Computed values

1. silicon mononitride (space group Pnnm, no. 58): AFQMC cohesive energy 5.782 eV/atom
2. NaAgC₂ (space group P4/mmm, no. 123): AFQMC cohesive energy 4.399 eV/atom
3. SrCa₂NP (space group P4/mmm, no. 123): AFQMC cohesive energy 3.759 eV/atom
4. AlAsS₄ (space group I4̄, no. 82): AFQMC cohesive energy 3.668 eV/atom
5. PNS (space group P32): AFQMC cohesive energy 3.867 eV/atom
6. cubic gallium antimonide: AFQMC cohesive energy 3.118 eV/atom [measured: cohesive energy 3 eV per atom (zincblende)]
7. iodine bromide (space group Cmcm, no. 63): AFQMC cohesive energy 1.471 eV/atom
8. cubic antiperovskite Mg₃NAs: AFQMC cohesive energy 3.400 eV/atom
9. MgCu2Se2 (space group P-3m1): AFQMC cohesive energy 3.408 eV/atom
10. cesium bromide (space group P6₃/mmc, no. 194): AFQMC cohesive energy 3.097 eV/atom [measured: CsBr (Pm-3m): cohesive energy 139.7 kcal/mol (experimental atomization energy per formula unit)]
11. B3 beryllium sulphide: AFQMC cohesive energy 4.574 eV/atom [measured: cohesive energy 824 kJ/mol (heats of formation)]
12. ZnGeP2 (space group P-4m2): AFQMC cohesive energy 3.329 eV/atom
13. zinc-blende gallium(III) phosphide (space group F4̄3m, no. 216): AFQMC cohesive energy 3.758 eV/atom [measured: cohesive energy 167 kcal/mol (atomization energy per formula unit)]
14. ordered In₀.₂₅Al₀.₇₅P (space group Pmm2, no. 25): AFQMC cohesive energy 4.087 eV/atom
15. Li₅AuO₄ (space group C2/m, no. 12): AFQMC cohesive energy 3.930 eV/atom
16. MgCu₂S₂ (space group P3̄m1, no. 164): AFQMC cohesive energy 3.688 eV/atom